* HfZrCS (P-6m2), Se substituting for S (next to 6 Hf), 1 in 8: r2SCAN+D3(BJ) average DOS within approximately ±0.4 eV of the Fermi level 0.208 states/eV per atom
* β-TeI, neutral Te-site vacancy (5-fold site), 24-atom supercell, I-rich conditions: HSE06+D3(BJ) (remark: doubtful: it includes the strain energy of another functional's geometry) ΔEf 1.31 eV